Simulation summary

crystal; system; theory; remark; Sn 3d core-level shift relative to the perfect crystal [eV]
rutile SnO₂; defect pair of a fluorine-on-oxygen substitution and a zinc-on-tin substitution, charge -1, atom: Sn with 5 O at 1.99 to 2.09 Å and 1 F at 2.13 Å, 2.1 Å from the defect; PBEsol ΔSCF on r2SCAN geometries; such values missed their lab check, which had only other elements; -0.14